DFT results

H* on O-precovered, Si-terminated tetragonal WSi2(112) (12.9 O/nm²), 1.24 nm² cell | rev-vdW-DF2 (remark: the surface itself rearranges; may include a further rebuilding of the surface) | shortest bond from adsorbate H to surface W 1.76 Å